formula	case	functional	remark	ionisation energy of occupied level 6, counted from the highest, degenerate levels grouped [eV]	ionisation energy of occupied level 7, counted from the highest, degenerate levels grouped [eV]
gaseous AsOBr	name: bromooxoarsenic	G0W0@ωB97X-D3(BJ)//ωB97X-D3(BJ)	not checked against measurements	24.6	30.0